First-principles data

low-density a-InGaZnO₄ (ρ = 5.24 g/cm³), O atom (bonded to 4 In; 3.81 Å from the defect) at an O vacancy holding one H (charge -1; as H on metal; the missing O was bonded to 1 In and 2 Zn; nearest metals Zn at 1.9 Å, In at 2.4 Å, Zn at 2.8 Å, Ga at 3.2 Å and Ga at 3.4 Å)
functional: r2SCAN meta-GGA
remark: not checked against measurements; a learned potential made the glass; metals trap two of the electrons, and in HSE06 such forms are almost never as stable as charge +1; without the cell's charged background, about 0.2 eV higher per unit of positive charge; with the core hole its sign may differ
initial-state O 1s binding-energy shift (relative to its element's mean in the defect-free film): 0.12 eV
initial-state O 1s binding-energy shift (relative to the same atom without the defect): 0.12 eV